A neutral vacant Ga site (next to 4 N) in InGa₂N₂As (P3m1, trigonal) (48-atom host supercell) was studied in DFT-LDA (remark: doubtful), where its total spin moment m_s of the cell equals 0.396 Bohr magnetons and its largest local spin magnetic moment μ_spin equals 0.026 Bohr magnetons.
Within PBEsol+D3, a Cl-for-O substitution in SrHOBr (P6₃mc, hexagonal) (substitution level 1/8) is found to have a total spin moment m_s of the cell of 1 Bohr magnetons.
Within DFT-LDA, an As-for-Se substitution (site 2 of 6) in a sheet of ScBi₂SbSe₆ (substitution level 1/24) (remark: doubtful) is found to have a total spin moment m_s of the cell of 0.067 Bohr magnetons and a largest local spin magnetic moment μ_spin of 0.004 Bohr magnetons.
A Hg-for-Ga substitution in wolframite-type gallium tantalate (substitution level 1/4) was studied in SCAN, where its total spin moment m_s of the cell equals 1 Bohr magnetons and its largest local spin magnetic moment μ_spin equals 0.228 Bohr magnetons.
Within r2SCAN meta-GGA, a Ta-for-vanadium substitution in D022 VPd₃ (I4/mmm, tetragonal) (substitution level 1/8) (remark: doubtful) is found to have a total spin moment m_s of the cell of 9.241 Bohr magnetons.
Neutral Pt on the Ge site in Ti₃Pt₃Ge₂Si (Imm2, orthorhombic) (36-atom host supercell) was studied in r2SCAN+rVV10 (remark: doubtful: the moment doesn't fit the electron count, so bands are partly filled on this k-mesh), where its total spin moment m_s of the cell equals 1.556 Bohr magnetons and its largest local spin magnetic moment μ_spin equals 0.280 Bohr magnetons.
A Sr-for-Nb substitution in cation-ordered rock-salt lithium orthoniobate (substitution level 1/4) was studied in r2SCAN meta-GGA, where its total spin moment m_s of the cell equals 3 Bohr magnetons and its largest local spin magnetic moment μ_spin equals 0.756 Bohr magnetons.
A Ni-for-Cr substitution in NaCrSe₂ (P3̄m1, trigonal) (substitution level 1/9) was studied in DFT (PBEsol), where its total spin moment m_s of the cell equals 25 Bohr magnetons and its largest local spin magnetic moment μ_spin equals 2.927 Bohr magnetons.
A Sb-for-Se substitution (4-fold site) in PbCd₃Se₂Te₂ (Cm, monoclinic) (substitution level 1/8) was studied in DFT (PBEsol) (remark: doubtful), where its total spin moment m_s of the cell equals 0.333 Bohr magnetons and its largest local spin magnetic moment μ_spin equals 0.061 Bohr magnetons.
Within optB86b-vdW, a Mo-for-Sb substitution (site 4 of 4) in Sb₄Te₃ (C2/m, monoclinic) (substitution level 1/24) is found to have a total spin moment m_s of the cell of 2.972 Bohr magnetons and a largest local spin magnetic moment μ_spin of 2.174 Bohr magnetons.
A Sc-for-vanadium substitution in CaV₂O₅ (Pmmn, orthorhombic) (substitution level 1/8) was studied in HSE06 hybrid DFT, where its total spin moment m_s of the cell equals 0.000 Bohr magnetons and its largest local spin magnetic moment μ_spin equals 0.999 Bohr magnetons.
Within r2SCAN meta-GGA, a neutral vacant Tl site in TlSnCl₃ (thallium tin trichloride) (R3̄, rhombohedral) (30-atom host supercell) is found to have a total spin moment m_s of the cell of 1 Bohr magnetons and a largest local spin magnetic moment μ_spin of 0.244 Bohr magnetons.
A neutral O vacancy (4-fold site) in YbCrO3 (Pnma) (40-atom cell) was studied in DFT (PBEsol) (remark: 4f levels left out; 4f moments left out), where its total spin moment m_s of the cell equals 24 Bohr magnetons and its largest local spin magnetic moment μ_spin equals 2.767 Bohr magnetons.
Within DFT-LDA, a Mn-for-Sn substitution in ZnSnSb₂ (zinc tin antimonide) (I4̄2d, tetragonal) (with 10% manganese) (remark: doubtful: the moment doesn't fit the electron count, so bands are partly filled on this k-mesh) is found to have a total spin moment m_s of the cell of 3.886 Bohr magnetons and a largest local spin magnetic moment μ_spin of 4.110 Bohr magnetons.
A neutral In vacancy in InAl4P5 (I-4m2) (50-atom cell) was studied in DFT (PBEsol), where its total spin moment m_s of the cell equals 1 Bohr magnetons and its largest local spin magnetic moment μ_spin equals 0.106 Bohr magnetons.
A P-for-Se substitution (site 3 of 8) in HgZn₇Se₈ (Pm, monoclinic) (substitution level 1/16) was studied in r2SCAN+D3(BJ) (remark: doubtful), where its total spin moment m_s of the cell equals 0.410 Bohr magnetons and its largest local spin magnetic moment μ_spin equals 0.091 Bohr magnetons.
Within TASK, an Au-for-Mn substitution in H₂MnP₂O₇ (C2/c, monoclinic) (substitution level 1/4) (remark: doubtful: the moment doesn't fit the electron count, so bands are partly filled on this k-mesh) is found to have a total spin moment m_s of the cell of 14.25 Bohr magnetons and a largest local spin magnetic moment μ_spin of 4.583 Bohr magnetons.
Within DFT-LDA, a neutral vacant Cs site in CsAsH₂ (Cm, monoclinic) (48-atom host supercell) (remark: doubtful: the moment doesn't fit the electron count, so bands are partly filled on this k-mesh) is found to have a total spin moment m_s of the cell of 0.716 Bohr magnetons and a largest local spin magnetic moment μ_spin of 0.042 Bohr magnetons.
Within PBEsol+U, a neutral K vacancy (8-fold site) in K3CrO8 (I-42m) (24-atom cell) (remark: doubtful: the moment doesn't fit the electron count, so bands are partly filled on this k-mesh) is found to have a total spin moment m_s of the cell of 2.39 Bohr magnetons and a largest local spin magnetic moment μ_spin of 1.392 Bohr magnetons.
Within HSE06 hybrid DFT, an I-for-Te substitution (site 9 of 9) in Zn₁₀STe₉ (Cm, monoclinic) (with 5.56% iodine) (remark: doubtful) is found to have a total spin moment m_s of the cell of 0.000 Bohr magnetons and a largest local spin magnetic moment μ_spin of 0.000 Bohr magnetons.
An As-for-O substitution (site 8 of 8) in SiO₂ (silicon dioxide) (C2/m, monoclinic) (substitution level 1/24) was studied in r2SCAN meta-GGA, where its total spin moment m_s of the cell equals 1 Bohr magnetons and its largest local spin magnetic moment μ_spin equals 0.411 Bohr magnetons.
A Gd-for-Mo substitution in scheelite-type barium molybdate (substitution level 1/4) was studied in r2SCAN meta-GGA, where its total spin moment m_s of the cell equals 4 Bohr magnetons and its largest local spin magnetic moment μ_spin equals 6.675 Bohr magnetons.
Within r2SCAN meta-GGA, a Ba-for-K substitution in KHClI (Pm, monoclinic) (substitution level 1/8) is found to have a total spin moment m_s of the cell of 1 Bohr magnetons and a largest local spin magnetic moment μ_spin of 0.193 Bohr magnetons.
A N-for-S substitution (5-fold site) in Mn₂SnS₄ (Cmmm, orthorhombic) (substitution level 1/16) was studied in r2SCAN+rVV10 (remark: doubtful), where its total spin moment m_s of the cell equals 0.073 Bohr magnetons and its largest local spin magnetic moment μ_spin equals 4.384 Bohr magnetons.
Ru substituting for Ti in MnTiVSe4 (P1) (1 in 4) was studied in DFT-LDA, where its total spin moment m_s of the cell equals 0.000 Bohr magnetons and its largest local spin magnetic moment μ_spin equals 4.186 Bohr magnetons.
A neutral Sn vacancy in SnSi2N4 (Cc) (28-atom cell) was studied in DFT (PBEsol), where its total spin moment m_s of the cell equals 4.001 Bohr magnetons and its largest local spin magnetic moment μ_spin equals 0.547 Bohr magnetons.
Within r2SCAN+D4, a neutral vacant Al site (next to 1 As and 3 P) in In₂Al₂P₃As (P3m1, trigonal) (32-atom host supercell) (remark: doubtful: the moment doesn't fit the electron count, so bands are partly filled on this k-mesh) is found to have a total spin moment m_s of the cell of 1.554 Bohr magnetons and a largest local spin magnetic moment μ_spin of 0.293 Bohr magnetons.
The neutral Ba self-interstitial in KBaSb (P31m, trigonal) (27-atom host supercell) was studied in r2SCAN meta-GGA (remark: doubtful: the moment doesn't fit the electron count, so bands are partly filled on this k-mesh), where its total spin moment m_s of the cell equals 1.754 Bohr magnetons and its largest local spin magnetic moment μ_spin equals 0.265 Bohr magnetons.
Within DFT (PBEsol), a Sc-for-Zr substitution in Cs₂ZrO₃ (caesium zirconate) (Cmcm, orthorhombic) (substitution level 1/6) is found to have a total spin moment m_s of the cell of 1 Bohr magnetons and a largest local spin magnetic moment μ_spin of 0.262 Bohr magnetons.
Within mTASK, a neutral vacant O site (site 1 of 4) in Mg₂CuAs₂O₈ (P1̄, triclinic) (26-atom host supercell) is found to have a total spin moment m_s of the cell of 2 Bohr magnetons and a largest local spin magnetic moment μ_spin of 0.699 Bohr magnetons.
Within DFT (PBEsol), Mn substituting for Ti in LiNbO3-type ZnTiO3 (R3c) (1 in 8) is found to have a total spin moment m_s of the cell of 3 Bohr magnetons and a largest local spin magnetic moment μ_spin of 2.461 Bohr magnetons.
Within DFT-LDA, the neutral vanadium self-interstitial in Ca₂VN₃ (Cmc2₁, orthorhombic) (36-atom host supercell) is found to have a total spin moment m_s of the cell of 1 Bohr magnetons and a largest local spin magnetic moment μ_spin of 0.648 Bohr magnetons.